Computed values

When the Nb_Hf–Y_Hf complex in monoclinic HfO2 (charge -1, spin 1/2, about C1 symmetry, nucleus: Y with 7 O at 2.17 to 2.36 Å, part of the defect, 3.3 Å from the atom with the most spin) is calculated with DFT-HSE06 (remark: hardly checked against measurements for such a metal; the isotropic part lacks core polarization), the ⁸⁹Y hyperfine A-tensor eigenvalue of smallest magnitude is -1.39 MHz, the intermediate-magnitude principal value of the ⁸⁹Y hyperfine tensor is -1.50 MHz and the yttrium-89 principal hyperfine coupling of greatest magnitude is -1.95 MHz.
When the F_O–N_O complex in cubic Y2O3 (charge -1, spin 1/2, about C1 symmetry, nucleus: Y with 5 O at 2.23 to 2.36 Å and 1 F at 2.32 Å, with the most spin) is calculated with DFT-HSE06 (remark: hardly checked against measurements for such a metal; this charge is never the stable one; the orbital term is left out, and may be large; the isotropic part lacks core polarization), the ⁸⁹Y hyperfine A-tensor eigenvalue of smallest magnitude is -29.8 MHz, the intermediate-magnitude principal value of the ⁸⁹Y hyperfine tensor is -31.0 MHz and the yttrium-89 principal hyperfine coupling of greatest magnitude is -40.1 MHz.
When the Y_Ge–Y_Ge complex in hexagonal GeO2 (charge -1, spin 1/2, about C1 symmetry, nucleus: Y with 7 O at 2.09 to 3.01 Å, part of the defect, 4.74 Å from the atom with the most spin) is calculated with DFT-HSE06 (remark: this charge is never the stable one; the isotropic part lacks core polarization), the ⁸⁹Y hyperfine A-tensor eigenvalue of smallest magnitude is -1.19 MHz, the intermediate-magnitude principal value of the ⁸⁹Y hyperfine tensor is -1.21 MHz and the yttrium-89 principal hyperfine coupling of greatest magnitude is -2.43 MHz.
We ran DFT-HSE06 on the Y_Al–H_i complex in wurtzite AlN [P6_3mc] (charge 0, spin 1/2, about Cs symmetry, nucleus: Y with 1 H at 2.15 Å and 5 N at 2.16 to 2.90 Å, part of the defect, 2.15 Å from the atom with the most spin) (remark: this charge is never the stable one; the isotropic part lacks core polarization) and found that its ⁸⁹Y hyperfine A-tensor eigenvalue of smallest magnitude is -7.23 MHz, its intermediate-magnitude principal value of the ⁸⁹Y hyperfine tensor is 11.6 MHz and its yttrium-89 principal hyperfine coupling of greatest magnitude is 11.7 MHz.
We ran DFT-HSE06 on the Y_Zr–H_i complex in ZrHfO4 [Pc] (polar orthorhombic phase, Hf and Zr in alternate (001) planes, charge +1, spin 1/2, about C1 symmetry, nucleus: Y with 8 O at 2.14 to 3.02 Å and 1 H at 2.74 Å, part of the defect, 2.4 Å from the atom with the most spin) (remark: a lower, rearranged state exists; the isotropic part lacks core polarization) and found that its ⁸⁹Y hyperfine A-tensor eigenvalue of smallest magnitude is -0.06 MHz, its intermediate-magnitude principal value of the ⁸⁹Y hyperfine tensor is 1.59 MHz and its yttrium-89 principal hyperfine coupling of greatest magnitude is 1.65 MHz.